Computed values

crystal  space group  case  method  remark  result  expt.
Nb3WMo6  P21/m  (010) surface, 8.9 Å film  DFT-HSE06  -  work function φ 4.5 eV  -
Na2CdSiSe4  I-42m  -  DFT-HSE06  -  formation enthalpy -0.9 eV atom⁻¹  -
Ca4Al5NiO13  P1, triclinic  close pair  DFT-HSE06  -  computed largest spacing between adjacent energy levels near the Fermi level 3.417 eV; computed E_gap (HOMO-LUMO) 3.417 eV; total spin magnetic moment of the cell 6 Bohr magnetons; maximum site-projected spin moment 2.084 Bohr magnetons; energy change ΔE on forming the pair from isolated defects -0.041 eV  -
MgSnN2  I-42d  (110) surface, 5.1 Å film  DFT-HSE06  -  average nearest-neighbour interatomic distance 1.992 angstrom; film thickness measured between the outermost atomic centers 3.495 angstrom; shortest interatomic distance 1.938 angstrom  -
CsYIn2Cl6  R3, rhombohedral  thallium substitutional on indium (Tl_{In}) (site 2 of 2), 1 in 6  DFT (LDA)  -  computed largest spacing between adjacent energy levels near the Fermi level 3.276 eV; computed E_gap (HOMO-LUMO) 3.276 eV  -
Al2O3  C2/c, monoclinic  -  DFT-HSE06  -  lattice parameter a 8.756 angstrom; b 5.703 angstrom; lattice parameter c 5.088 angstrom; ρ 2.920 g/cc; average nearest-neighbour interatomic distance 1.782 angstrom; cell angle beta (conventional cell) 114.1 degrees  Al2O3 (phase not stated): density = 3.97 g/cm³ (298 K, fiber)
AgZnGaSe3  Cm, monoclinic  -  DFT-HSE06  -  V/N 24 Å³/atom  -
(010)-oriented CaMg5Sn6 surface  C2/m, monoclinic  21.5 Å film  DFT-PBEsol  -  N(E) within ~0.2 eV of EF 0.465 states/eV per atom  -
(100)-oriented W2B3 surface  Imm2, orthorhombic  7.6 Å film  N12  -  work function φ 4.8 eV  -
YPd2Si2  I4/mmm, tetragonal  platinum substitutional on palladium (Pt_{Pd}), 25% Pt  DFT (LDA)  -  N(E) within ~0.4 eV of EF 0.510 states/eV per atom  -
(001)-oriented Ge2Si5 surface  C2/m, monoclinic  17.6 Å film, hydrogen-capped  SevenNet-l3i5 (machine-learned potential)  -  surface energy γ relative to the bulk crystal and gas-phase H2 0.166 J/m²  -
HfWSi2C4  P3m1  (11-20) surface, 8.0 Å film  HSE12s+SOC  -  computed direct gap Eg,dir 0.553 eV  -
MnFe5Al6  Cmmm  -  DFT-r2SCAN  doubtful: it relaxed to a cell whose proportions differ from the given one's by over 8%  N(E) within ~0.4 eV of EF 0.526 states/eV per atom; spin polarization ratio near the Fermi energy -21.72 %; maximum site-projected spin moment 3.197 Bohr magnetons  -
PtGe2  -  slab model of the (110) surface, about 11 Å thick, with Ir for the outermost Pt  DFT-HSE06  -  computed electronic band gap 0.0 eV  -
Sr2Pd4Zn3Al  P-4m2, tetragonal  indium substitutional on aluminum (In_{Al}), 1 in 4  r2SCAN+SOC  -  N(E) within ~0.4 eV of EF 0.394 states/eV per atom  -
(11-20)-oriented Mg2Cd2S3Te surface  P3m1, trigonal  6.3 Å film  DFT-r2SCAN  -  ionization energy 5.8 eV  -